compound  space group  method  rigidity modulus [GPa]  E-modulus [GPa]  experimental value
Nd<sub>2</sub>BeBO<sub>2</sub>  Immm, no. 71  DFT-r2SCAN  60  154  -
LiMo<sub>3</sub>N<sub>4</sub>  P6<sub>3</sub>/mmc, no. 194  DFT-r2SCAN  141  353  -
Zr<sub>6</sub>CBr<sub>12</sub>  R-3, no. 148  DFT-r2SCAN  17  40  -
Si<sub>3</sub>Te<sub>5</sub>S  P2<sub>1</sub>/c, no. 14  DFT-r2SCAN  10  24  -
Ni<sub>3</sub>MnO<sub>4</sub>  Cmmm, no. 65  r²SCAN+U  96  248  -
PtSe<sub>2</sub>  R-3m, no. 166  r²SCAN+D4  21  54  -
Ca<sub>2</sub>BN<sub>2</sub>Cl  R-3m, no. 166  DFT-r2SCAN  24  65  -
Mn5RuAl3B6  Amm2  DFT-r2SCAN  137  320  -
Os3O8  Cmmm  DFT-r2SCAN  103  272  -
Ba2YVO6  Fm-3m  DFT-r2SCAN  84  214  -
K<sub>4</sub>Cu<sub>2</sub>O<sub>3</sub>  C2/c, no. 15  r²SCAN+U  11  29  -
Mg<sub>4</sub>Ta<sub>3</sub>Au<sub>5</sub>  P4/mmm, no. 123  DFT-r2SCAN  49  130  -
LuCuZn2Te4  R3m, No. 160  r²SCAN+rVV10  20  53  -
tetragonal V<sub>5</sub>Si<sub>3</sub>  -  DFT-r2SCAN  130  323  shear modulus = 101 GPa, Young's modulus = 257 GPa (D8m)
RbHgCd<sub>2</sub>Te<sub>3</sub>  P4<sub>2</sub>/mnm, no. 136  DFT-r2SCAN  8  22  -
Ge<sub>3</sub>Te<sub>2</sub>Cl<sub>6</sub>  P-1, no. 2  r²SCAN+rVV10  3  9  -